Task: estimate the HSE06 on r2SCAN+rVV10 geometries result for Gd-doped polar orthorhombic Hf₀.₅Zr₀.₅O₂ (Pca2₁) with Gd on 6.25% of cation sites and charge-compensating vacancies on 1.56% of O sites (epitaxially strained to the (111) plane of the polar phase at +3% biaxial strain, in its own lowest-energy orientation, single Hf₁₅Zr₁₅Gd₂O₆₃ SQS) (remark: not checked against measurements; 4f levels left out).
Answer: highest occupied electronic level measured from that of the polar Pca2_1 film, with energies lined up at the anions 0.00 eV and CBM relative to the polar Pca21 film's CBM, anion-aligned 0.00 eV

Q: What does HSE06 on r2SCAN+rVV10 geometries give for antipolar Pbca-Hf₀.₅Zr₀.₅O₂ with 6.25% of the host cations replaced by lanthanum and 1.56% of the oxygen sites left vacant to compensate (epitaxially strained to the (001) plane of the polar phase at -1% biaxial strain, in its own lowest-energy orientation, single Hf₁₅Zr₁₅La₂O₆₃ SQS) (remark: not checked against measurements)?
A: The highest occupied electronic level measured from that of the polar Pca2_1 film, with energies lined up at the anions is -0.04 eV and the CBM relative to the polar Pca21 film's CBM, anion-aligned is 0.05 eV.

Task: estimate the HSE06 on r2SCAN+rVV10 geometries result for ZrO₂ in the antipolar Pbca structure with a cation-site Ce doping level of 6.25% (epitaxially strained to the (001) plane of the polar phase at +1% biaxial strain, in its own lowest-energy orientation, single Zr₃₀Ce₂O₆₄ SQS) (remark: not checked against measurements).
Answer: highest occupied electronic level measured from that of the polar Pca2_1 film, with energies lined up at the anions -0.12 eV and CBM relative to the polar Pca21 film's CBM, anion-aligned 0.05 eV

Q: What does HSE06 on r2SCAN+rVV10 geometries give for Hf₀.₅Zr₀.₅O₂ in the antipolar Pbca structure with a cation-site Ge doping level of 6.25% (epitaxially strained to the (111) plane of the polar phase at -1% biaxial strain, in its own lowest-energy orientation, single Hf₁₅Zr₁₅Ge₂O₆₄ SQS) (remark: not checked against measurements)?
A: The highest occupied electronic level measured from that of the polar Pca2_1 film, with energies lined up at the anions is 0.11 eV and the CBM relative to the polar Pca21 film's CBM, anion-aligned is -0.30 eV.

Task: estimate the HSE06 on r2SCAN+rVV10 geometries result for Pbcn-phase HfO₂ with Al substituting 6.25% of the cations, compensated by O vacancies at 1.56% of O sites (epitaxially strained to the (001) plane of the polar phase at -2% biaxial strain, in its own lowest-energy orientation, single Hf₃₀Al₂O₆₃ SQS) (remark: not checked against measurements).
Answer: highest occupied electronic level measured from that of the polar Pca2_1 film, with energies lined up at the anions -0.38 eV and CBM relative to the polar Pca21 film's CBM, anion-aligned -0.30 eV

Task: estimate the HSE06 on r2SCAN+rVV10 geometries result for antipolar Pbca-HfO₂ with 3.12% of the host cations replaced by barium and 1.56% of the oxygen sites left vacant to compensate (epitaxially strained to the (111) plane of the polar phase at +1% biaxial strain, in its own lowest-energy orientation, single Hf₃₁BaO₆₃ SQS) (remark: not checked against measurements).
Answer: highest occupied electronic level measured from that of the polar Pca2_1 film, with energies lined up at the anions -0.06 eV and CBM relative to the polar Pca21 film's CBM, anion-aligned 0.15 eV

Task: estimate the HSE06 on r2SCAN+rVV10 geometries result for Y-doped polar orthorhombic Hf₀.₅Zr₀.₅O₂ (Pca2₁) with Y on 6.25% of cation sites and charge-compensating vacancies on 1.56% of O sites (epitaxially strained to the (111) plane of the polar phase at -2% biaxial strain, in its own lowest-energy orientation, single Hf₁₅Zr₁₅Y₂O₆₃ SQS) (remark: not checked against measurements).
Answer: highest occupied electronic level measured from that of the polar Pca2_1 film, with energies lined up at the anions 0.00 eV and CBM relative to the polar Pca21 film's CBM, anion-aligned 0.00 eV